When a Cl atom (bonded to Ir of the surface; one of 3 alike) of reacted SnCl4 (split into ClSn (on Ir) and 3 × Cl (on Ir)) on (2×2) phase of fcc-site O on Ir(111) at 1/4 ML coverage (0.98 nm⁻² coverage) is calculated with RPBE ΔSCF on r2SCAN+rVV10 geometries (remark: its lab check passed, but had no case like this; other products may be lower), the Cl 2p3/2 BE (vs. E_F, one-point calibration to experiment) is 197.41 eV.
When an O atom (bonded to 3 Ga; 2.74 Å from the defect) at an O vacancy holding one H (charge -1; as H on metal; the missing O was bonded to 2 In and 2 Ga; nearest metals In at 1.8 Å, Ga at 2.0 Å, In at 2.1 Å, Ga at 2.5 Å and Ga at 3.7 Å) in amorphous In-Ga oxide (In:Ga = 1:2) is calculated with r2SCAN meta-GGA (remark: such values missed their lab check; a learned potential made the glass; metals trap two of the electrons, and in HSE06 such forms are almost never as stable as charge +1), the ¹⁷O quadrupolar coupling constant C_Q is 5.72 MHz and the EFG asymmetry parameter η is 0.13.
We ran GGA-PBEsol on the band of the rock of CH3 bonded to Hf (the lower in wavenumber of 2 such; one mode per cell) at the reacting site after the step O-H* + HfCp2Me2 → O-Hf(C5H5)2Me* + CH4 on α-cristobalite SiO2(101) with a single-silanol density of 4.9 nm⁻² (1.6 nm² surface cell) (remark: not checked against measurements; the product may have lower forms; less sure, as it couples to atoms that were held) and found that its per-cell infrared absorption intensity for light polarized normal to the surface is 6.1 km/mol.
We ran HISS on V_O+2H near the interface of a-HfO2 on a-SiO2 (model 2) (distance from interface 1 into the amorphous HfO2: 0.3 Å) (remark: one site in one model; a lower structure may be missing; the passivant doesn't stay bonded at the defect; includes a wider rearrangement of the stack; an unsure charge correction; not checked against measurements) and found that its reaction energy of passivation with H2 as the atomic reservoir, E_F at midgap of amorphous HfO2 (negative if exothermic) is -0.45 eV.
We ran r2SCAN ΔSCF on the fluorine–vacancy complex (F_O–V_Si) in zircon-type ZrSiO4 (charge -3, atom: Zr with 7 O at 1.99 to 2.42 Å and 1 F at 2.23 Å, 2.2 Å from the defect) (remark: such values missed their lab check, which had only other elements) and found that its Zr 3d core-level shift relative to the perfect crystal is -1.10 eV, its Zr 3d initial-state CLS vs. defect-free bulk is -1.15 eV and its screening contribution to the Zr 3d binding-energy shift with respect to the pristine crystal is 0.05 eV.
When the reaction Zn-O + CH3OH → Zn-OCH3 + H-O of one molecule with one Zn-O bond in a-Zn2SiO4 (one 2.01 Å bond taken as typical, Zn (attacked, 4 O neighbours) and O (leaving, 1 Si and 3 Zn neighbours at 95°, 123° and 135° to the bond), bare site before the molecule comes) is calculated with r2SCAN+rVV10 (remark: a learned potential made the glass), the Bader effective charge of the Zn being attacked is 1.34 e and the leaving O Bader charge is -1.48 e.
When Ca on Y's site next to Ge on Y's site in cubic Y2O3 in Ia-3 (in its lowest form at each charge) is calculated with DD-r2SCAN (remark: the supercell may bias an open shell's anisotropy; not checked against measurements), the (dE_f/dε_∥)_min over orientations, (001) biaxial strain, tension positive, q = +1, E_F = E_VBM is 33 meV/%, the max. slope of formation energy vs. (001) biaxial tensile strain across orientational variants of the defect, q = +1, E_F = VBM is 93 meV/%, the minimum ∂E_form/∂ε over orientations, uniaxial tension along [110] with lateral relaxation, charge state +1, Fermi level at E_v is -4 meV/% and the formation energy change per unit tensile strain under [110] uniaxial stress, highest value over orientations, q = +1, E_F at the valence band maximum is 46 meV/%.
We ran r2SCAN meta-GGA on the boron–sulfur complex (B_Ga–S_N) in GaN (gallium(III) nitride) (lowest-energy structure taken separately for each charge) (remark: not checked against measurements) and found that its trace of the relaxation volume tensor for q = +1, E_F at the VBM is 0.3 Å3, its relaxation volume in charge state +1 with the Fermi level at the conduction band minimum is 6.0 Å3, its rate of change of the formation energy with equibiaxial tensile strain in (001), charge +1, Fermi level at the top of the valence band is -52 meV/%, its minimum ∂E_form/∂ε over orientations, uniaxial tension along [100] with lateral relaxation, charge state +1, Fermi level at E_v is -39 meV/% and its formation energy change per unit tensile strain under [100] uniaxial stress, highest value over orientations, q = +1, E_F at the valence band maximum is 25 meV/%.
We ran LAK on r2SCAN geometries on an O atom (bonded to 1 In, 1 Ga and 2 Zn; 3.05 Å from the defect) at an O vacancy (charge +2; the missing O was bonded to 2 In, 1 Ga and 1 Zn; nearest metals In at 2.3 Å, Zn at 2.5 Å, Ga at 2.8 Å, In at 2.8 Å and Ga at 3.0 Å) in amorphous In-Ga-Zn oxide (In:Ga:Zn = 1:1:2) (remark: such values missed their lab check; a learned potential made the glass; the sign means little, as η is near 1) and found that its ¹⁷O quadrupolar coupling constant C_Q is -4.02 MHz.
When the loss of one O atom from adsorbed MoO2I2 to the Mo(321) surface, leaving MoOI2* and O*, at a NH precoverage of 12.6 per nm² (supercell area of 1.11 nm²) is calculated with r2SCAN+rVV10//rev-vdW-DF2 (remark: the same calculation in rev-vdW-DF2 missed its lab check on clean surfaces' barriers; the barrier may be too high, as the path starts above the reactants' lowest state; the layer rearranges into a higher form than its reference, and a lower one may exist), the transition-state energy referenced to the vapor-phase reactant is -3.56 eV and the coverage-induced shift of the transition-state energy from its clean-surface value, both relative to the gas phase is 4.07 eV.
We ran LAK on r2SCAN geometries on a Zn atom (bonded to 4 O; 3.79 Å from the defect) at an O vacancy holding one H (charge +1; as H on metal; the missing O was bonded to 1 In, 1 Ga and 2 Zn; nearest metals Zn at 1.8 Å, Zn at 1.9 Å, In at 2.2 Å, Ga at 2.3 Å and Zn at 3.4 Å) in non-crystalline In–Ga–Zn oxide with [In]:[Ga]:[Zn] = 2:1:3 (remark: such values missed their lab check; a learned potential made the glass) and found that its nuclear quadrupole coupling constant C_Q of ⁶⁷Zn is 21.5 MHz.
When a Ga atom (bonded to 4 O at 1.81 to 1.92 Å) (the 6th highest in coupling of 6 such) in a-Ga-Zn-O (cation ratio Ga:Zn = 1:1) (sample 3, generated by quenching, no defect introduced) is calculated with LAK on r2SCAN geometries (remark: such values missed their lab check; a learned potential made the glass), the ⁷¹Ga quadrupole coupling constant (C_Q) is -19.8 MHz.
We ran PW6B95-D3(BJ) on a saddle from the learned potential OrbMol-v2 on gas-phase GeH4 activation by Ru(CH2CHCHCH2)(CO)2 through oxidative addition to yield RuH(CH2CHCHCH2)(GeH3)(CO)2 (remark: not checked against measurements; DFT didn't confirm this saddle) and found that its electronic energy of the singlet transition state relative to the separated reactants is 39.5 kJ mol⁻¹.
When the oxygen–silicon complex (O_As–Si_As) in GaAs (gallium(III) arsenide) (charge -1, spin 1/2, about C1 symmetry, nucleus: Ga with 4 As at 2.45 to 2.46 Å, 4.05 Å from the atom with the most spin, the lower in isotropic coupling's size of 2 such) is calculated with HSE06 hybrid DFT (remark: this charge is never the stable one), the spin density integrated over the atom's Voronoi cell is 0.025 electrons, the s-projected spin magnetization within the atom's PAW sphere is 0.008 electrons, the N_p↑ − N_p↓ in the atom's PAW sphere is 0.011 electrons and the N_d↑ − N_d↓ in the atom's PAW sphere is 0.003 electrons.
When the reaction La-O + HBr → La-Br + H-O of one molecule with one La-O bond in a-LaAlO3 (lowest value found among bonds of this type) is calculated with rev-vdW-DF2 on r2SCAN+rVV10 geometries (remark: the same calculation in r2SCAN+rVV10 missed its lab check on reaction energies; a learned potential made the glass; the search is unsure in glasses with a metal; the attacked bond doesn't fully break), the energy of the product minus that of the free molecule plus the empty glass is -1.04 eV.
When HBr/β-Si3N4(0001) with 6.0 Cl nm⁻² and 6.0 NH nm⁻² (coverage 0.67 × 10¹⁴ cm⁻², molecular state) is calculated with r2SCAN+rVV10, the sum of the net atomic Bader charges over the adsorbate is -0.01 e and the ΔE_vac on adsorption is 0.18 eV.